Computed values

Compound; Space group; System; Method; Remark; Result
hexagonal vanadium disilicide; P6₂22, No. 180; aluminum substitutional on vanadium; RPBE; not checked against measurements; "formation energy relative to that of Al's most stable site (extreme V-rich limit, where a native defect costs no energy) 3.53 eV; formation energy relative to that of Al's most stable site (extreme Si-rich limit, where a native defect costs no energy) 0.00 eV; formation energy relative to that of Al's most stable site (chemical potentials midway between their two extremes) 1.10 eV"
orthorhombic titanium disilicide; Cmcm, No. 63; aluminum substitutional on silicon, Si 4c site with nearest-neighbor Si at 2.38 Å; PBEsol; not checked against measurements; "formation energy relative to that of Al's most stable site (extreme Ti-rich limit, where a native defect costs no energy) 0.16 eV; formation energy relative to that of Al's most stable site (extreme Si-rich limit, where a native defect costs no energy) 0.16 eV; formation energy relative to that of Al's most stable site (chemical potentials midway between their two extremes) 0.16 eV"
tetragonal molybdenum disilicide; I4/mmm, No. 139; aluminum substitutional on molybdenum; r2SCAN; "not checked against measurements; may not be converged with the cell's size"; "formation energy relative to that of Al's most stable site (extreme Mo-rich limit, where a native defect costs no energy) 7.43 eV; formation energy relative to that of Al's most stable site (extreme Si-rich limit, where a native defect costs no energy) 0.00 eV; formation energy relative to that of Al's most stable site (chemical potentials midway between their two extremes) 3.00 eV"
cubic cobalt disilicide; Fm3̄m, No. 225; aluminum interstitial defect; PBEsol; not checked against measurements; "formation energy relative to that of Al's most stable site (extreme Co-rich limit, where a native defect costs no energy) 1.01 eV; formation energy relative to that of Al's most stable site (extreme Si-rich limit, where a native defect costs no energy) 0.58 eV; formation energy relative to that of Al's most stable site (chemical potentials midway between their two extremes) 0.80 eV"
orthorhombic nickel monosilicide; Pnma, No. 62; aluminum substitutional on nickel; RPBE; not checked against measurements; "formation energy relative to that of Al's most stable site (extreme Ni-rich limit, where a native defect costs no energy) 3.31 eV; formation energy relative to that of Al's most stable site (extreme Si-rich limit, where a native defect costs no energy) 0.00 eV; formation energy relative to that of Al's most stable site (chemical potentials midway between their two extremes) 1.44 eV"
hexagonal niobium disilicide; P6₂22, No. 180; aluminum substitutional on niobium; RPBE; not checked against measurements; "formation energy relative to that of Al's most stable site (extreme Nb-rich limit, where a native defect costs no energy) 4.78 eV; formation energy relative to that of Al's most stable site (extreme Si-rich limit, where a native defect costs no energy) 0.00 eV; formation energy relative to that of Al's most stable site (chemical potentials midway between their two extremes) 1.63 eV"